First-principles data

beta-nickel monoaluminide, +0.8% biaxial strain parallel to (110) | EAM (force field) | lowest optical phonon frequency at Γ (imaginary shown as negative): 309.2 cm⁻¹
MoSnS$_{4}$ in Imma | MACE-MPA-0 (machine-learned potential) | lowest optical phonon frequency at Γ (imaginary shown as negative): -177.3 cm⁻¹
Hf$_{2}$TaBa$_{3}$O$_{9}$ in P4/mmm | SevenNet-0 (machine-learned potential) | lowest optical phonon frequency at Γ (imaginary shown as negative): 63.19 cm⁻¹
NiPd in Pmmn | PBEsol | lowest optical phonon frequency at Γ (imaginary shown as negative): 118.4 cm⁻¹
ZnBe$_{3}$O$_{4}$ in I$\bar{4}$2m, +1.5% (001) biaxial strain, out-of-plane dimension fixed | PBEsol | lowest optical phonon frequency at Γ (imaginary shown as negative): 243.4 cm⁻¹ | ε$_{∞}$ (isotropic average): 3.497 | long-wavelength index of refraction (isotropic average): 1.870 | birefringence (n$_{e}$ − n$_{o}$): -0.008
Ga$_{3}$ScC$_{3}$ in P$\bar{6}$m2, in the unit cell of ScIn$_{3}$C$_{3}$ | PET-OMat-S (machine-learned potential) | lowest optical phonon frequency at Γ (imaginary shown as negative): -91.61 cm⁻¹
RbCdSb in P4/nmm, +2.4% biaxial strain in the (001) plane, other dimensions held | LDA | lowest optical phonon frequency at Γ (imaginary shown as negative): 41.86 cm⁻¹
La$_{2}$O$_{3}$ (lanthanum(III) oxide) in P6/mmm, P321 before optimization | PBE | lowest optical phonon frequency at Γ (imaginary shown as negative): 61.67 cm⁻¹ | ε$_{∞}$ (isotropic average): 3.673 [measured: La2O3 (P-3m1): electronic permittivity 4 (refractive index squared)]
TiMoCN in P3m1 | MACE-MPA-0 (machine-learned potential) | lowest optical phonon frequency at Γ (imaginary shown as negative): 117.9 cm⁻¹
Hg$_{6}$S$_{5}$Te in P3m1 | MACE-MPA-0 (machine-learned potential) | lowest optical phonon frequency at Γ (imaginary shown as negative): 15.76 cm⁻¹
CdI2-type hafnium(IV) selenide | PBE+D3(BJ) | lowest optical phonon frequency at Γ (imaginary shown as negative): 99.27 cm⁻¹
HfGeN$_{2}$ in P4/mmm | MACE-MPA-0 (machine-learned potential) | lowest optical phonon frequency at Γ (imaginary shown as negative): -288.3 cm⁻¹